Computed values

When P substituting for O (site 7 of 7) in CsHS2O7 (P-1) (1 in 28) is calculated with MACE-MPA-0 (machine-learned potential), the substitutional energy is 3.96 eV.

When zinc-site aluminum (Al<sub>Zn</sub>) (site 3 of 4) in ordered Hg<sub>0.375</sub>Zn<sub>0.625</sub>Te (Cm) (1 in 10) is calculated with TM (remark: doubtful: it includes the strain energy of another functional's geometry), the substitutional energy is 0.84 eV.

We ran PET-OMAD-S (machine-learned potential) on boron-site bromine (Br<sub>B</sub>) (5-fold site) in MgB<sub>4</sub> (Pnma) (1 in 32) and found that its substitutional energy is 5.17 eV.

We ran HSE06 on zinc-site aluminum (Al<sub>Zn</sub>) (site 2 of 2) in ordered Cd<sub>0.5</sub>Zn<sub>0.5</sub>O (P2) (1 in 6) (remark: doubtful: it includes the strain energy of another functional's geometry) and found that its substitutional energy is -3.55 eV.

We ran r²SCAN on indium-site lead (Pb<sub>In</sub>) in a sheet of InSbSe<sub>3</sub> (1 in 4) and found that its substitutional energy is 0.78 eV.

When hafnium-site bismuth (Bi<sub>Hf</sub>) in Ba<sub>3</sub>Hf<sub>2</sub>ZrO<sub>9</sub> (P-3m1) (1 in 6) is calculated with HSE06, the substitutional energy is 9.32 eV.

When indium-site iridium (Ir<sub>In</sub>) in tetragonal AgInSe<sub>2</sub> (1 in 10) is calculated with PBEsol, the substitutional energy is 2.98 eV.

We ran r2SCAN+SOC on Ge substituting for Al in Mg6GaAl (P4/mmm) (1 in 4) and found that its substitutional energy is -0.41 eV.

When Pb substituting for Na in Na2Ti6O13 (C2/m) (1 in 4) is calculated with LDA (remark: doubtful: it includes the strain energy of another functional's geometry), the substitutional energy is 2.52 eV.

We ran r2SCAN+SOC on selenium-site antimony (Sb<sub>Se</sub>) in CuIn<sub>2</sub>AsSe<sub>2</sub> (I-4m2) (1 in 10) and found that its substitutional energy is 1.52 eV.

We ran r2SCAN+SOC on arsenic-site silicon (Si<sub>As</sub>) in AlB<sub>2</sub>PAs<sub>2</sub> (Imm2) (1 in 18) and found that its substitutional energy is 1.12 eV.

When tellurium-site arsenic (As<sub>Te</sub>) (site 2 of 2) in ordered GaTe<sub>0.25</sub>Se<sub>0.625</sub>S<sub>0.125</sub> (P1) (1 in 4) is calculated with r2SCAN+D3(BJ)-ATM (remark: doubtful: it includes the strain energy of another functional's geometry), the substitutional energy is 0.76 eV.

When tellurium-site vanadium in Sc<sub>2</sub>MnTeO<sub>8</sub> (Cmmm) (1 in 4) is calculated with HSE06 (remark: doubtful: it includes the strain energy of another functional's geometry), the substitutional energy is -1.40 eV.

When chromium-site lead (Pb<sub>Cr</sub>) in Cr<sub>3</sub>Ge (Pm-3n) (1 in 24) is calculated with AM05, the substitutional energy is 5.23 eV.

When tantalum-site niobium (Nb<sub>Ta</sub>) (site 2 of 2) in ordered Zr<sub>0.5</sub>Ti<sub>0.5</sub>TaSi<sub>4</sub> (Pmm2) (1 in 8) is calculated with PET-MAD-S 1.6 (machine-learned potential), the substitutional energy is -0.40 eV.

We ran WC on phosphorus-site selenium (Se<sub>P</sub>) (site 1 of 6) in ordered In<sub>0.5</sub>Al<sub>0.5</sub>P (Pm) (1 in 12) (remark: doubtful: it includes the strain energy of another functional's geometry) and found that its substitutional energy is 0.30 eV.

When W substituting for Ta in TaRhNiZn (I-4m2) (1 in 8) is calculated with SOGGA (remark: doubtful: it includes the strain energy of another functional's geometry), the substitutional energy is 1.31 eV.

When germanium-site silicon (Si<sub>Ge</sub>) (12-fold site) in Ta<sub>8</sub>Ge<sub>5</sub> (R-3m) (1 in 10) is calculated with PET-OMAD-S (machine-learned potential), the substitutional energy is -0.57 eV.

We ran PBEsol on oxygen-site hydrogen (H<sub>O</sub>) (4-fold site) in orthorhombic LaTiO<sub>3</sub> (1 in 24) and found that its substitutional energy is 5.24 eV.

When Nb substituting for Pd in kotulskite (PdTe) (P63/mmc) (1 in 16) is calculated with r²SCAN, the substitutional energy is 0.46 eV.

When chlorine-site bromine (Br<sub>Cl</sub>) in LiH<sub>2</sub>OCl (Pmma) (1 in 8) is calculated with HSE06, the substitutional energy is 0.42 eV.

When As_Si in monoclinic Y4SiPTe2 (P2/m, No. 10) (substitution level 1/4) is calculated with r2SCAN+SOC (remark: doubtful: it includes the strain energy of another functional's geometry), the substitutional energy is -1.80 eV.

When barium-site strontium (Sr<sub>Ba</sub>) in BaSn<sub>2</sub>Ge<sub>2</sub> (I4/mmm) (1 in 5) is calculated with HSE06, the substitutional energy is 0.55 eV.

We ran PBEsol on sulfur-site tellurium (Te<sub>S</sub>) (site 1 of 3) in ordered ZnS<sub>0.5</sub>Se<sub>0.5</sub> (Cm) (1 in 9) and found that its substitutional energy is 1.01 eV.

When sulfur-site phosphorus (P<sub>S</sub>) (next to 1 Ag, 1 In and 2 Sb) in AgInSbS<sub>4</sub> (Imma) (1 in 16) is calculated with r²SCAN, the substitutional energy is 1.02 eV.

We ran r2SCAN+rVV10 on oxygen-site hydrogen (H<sub>O</sub>) in cubic SrTiO<sub>3</sub> (Pm-3m) (1 in 24) and found that its substitutional energy is 4.50 eV.

When zinc-site cadmium (Cd<sub>Zn</sub>) (next to 4 Hf, 4 Y and 3 Zn) in Y<sub>2</sub>Hf<sub>3</sub>Zn<sub>2</sub> (R3m) (1 in 8) is calculated with r²SCAN, the substitutional energy is 0.32 eV.

When carbon-site oxygen (O<sub>C</sub>) in TiTa<sub>2</sub>C<sub>2</sub> (C2/c) (1 in 12) is calculated with BEEF-vdW (remark: doubtful: it includes the strain energy of another functional's geometry), the substitutional energy is -2.19 eV.

We ran r2SCAN+rVV10 on zinc-site indium (In<sub>Zn</sub>) in Mn<sub>3</sub>Pd<sub>4</sub>Zn (I4/mmm) (1 in 4) (remark: doubtful: it includes the strain energy of another functional's geometry) and found that its substitutional energy is 0.05 eV.

We ran MACE-MPA-0 (machine-learned potential) on mercury-site aluminum (Al<sub>Hg</sub>) in beta-HgB<sub>4</sub>O<sub>7</sub> (1 in 4) and found that its substitutional energy is -3.96 eV.

When niobium-site tantalum (Ta<sub>Nb</sub>) in TiNb<sub>2</sub>Mo<sub>3</sub> (P4/mmm) (1 in 8) is calculated with BEEF-vdW, the substitutional energy is -0.09 eV.

We ran HSE06 on gallium-site aluminum (Al<sub>Ga</sub>) (site 2 of 8) in ordered GaP<sub>0.625</sub>As<sub>0.375</sub> (P3m1) (1 in 24) (remark: doubtful: it includes the strain energy of another functional's geometry) and found that its substitutional energy is -0.43 eV.